r2SCAN on r2SCAN+rVV10 geometries gives a surface Hf atom (bonded to 5 O and N, and to O of the adsorbate; 1.2 Å below the adsorbate-free surface's top heavy atom) beside reacted CoCp(CO)2 (turned into C7H7CoNO2 (with NH2 from the slab, on Hf)) on aminated m-HfO2(001) surface with bridging NH2 and bridging OH coverages of 3.8 and 3.8 nm⁻², respectively (coverage = 0.95/nm2) (remark: the surface is metastable, as it has a lower form; other products may be lower; less sure, as electrons probably drifted into a level that the hole pulls down) a final-state partial charge on Hf from Bader analysis, including the charge of the core hole of 2.75 e.